CuAg2P in Cmcm, orthorhombic by r2SCAN+rVV10 -> density 8.03 g cm⁻³, energy relative to competing phases 119 meV atom⁻¹, E_coh 3.46 eV atom⁻¹, total density of states (TDOS) at EF 0.40 per eV per atom
HfCuAg2 in P4/nmm, tetragonal by r2SCAN -> density 11.18 g cm⁻³, energy relative to competing phases 36 meV atom⁻¹, E_coh 4.06 eV atom⁻¹, total density of states (TDOS) at EF 0.30 per eV per atom
Tb3Cr3Te4 in Pm, monoclinic by r2SCAN -> density 6.54 g cm⁻³, energy relative to competing phases 573 meV atom⁻¹, total density of states (TDOS) at EF 0.60 per eV per atom
Ta3Bi5 in Pmma, orthorhombic by r2SCAN+rVV10 -> density 11.75 g cm⁻³, energy relative to competing phases 63 meV atom⁻¹, E_coh 4.66 eV atom⁻¹, total density of states (TDOS) at EF 0.78 per eV per atom
RbBeSb in Pnma, orthorhombic by r2SCAN+rVV10 -> density 3.88 g cm⁻³, energy relative to competing phases 29 meV atom⁻¹, E_coh 2.85 eV atom⁻¹
YGeO3 in Cc by r2SCAN -> density 4.92 g cm⁻³, energy relative to competing phases 136 meV atom⁻¹, E_coh 6.01 eV atom⁻¹
Ba2HfOS3 in Pnnm, orthorhombic by r2SCAN -> density 4.95 g cm⁻³, energy relative to competing phases 290 meV atom⁻¹, E_coh 5.51 eV atom⁻¹
NiGaF5 in I-42d by r2SCAN+U -> density 4.80 g cm⁻³, energy relative to competing phases 36 meV atom⁻¹